| formula | symmetry | system | theory | result |
|---|---|---|---|---|
| β-Mn-type Mo3Al2C | - | - | r²SCAN | elastic shear modulus 91 GPa; elastic modulus (E) 241 GPa |
| Gd3In | Pm-3m | - | r²SCAN | crystallographic density Dx 8.35 g/cm^3; E_hull (compound itself excluded from the hull) -18 meV atom⁻¹; cohesive energy of the solid 4.00 eV/atom; DOS at the Fermi level 0.73 per eV per atom |
| AuScO2 | P63/mmc | (10-10) surface | r2SCAN+U+rVV10 | ionization potential (IP) 5.22 eV |
| LaSc2Si4 | #71 | (110) surface | r²SCAN | surface energy γ 1.06 J/m² |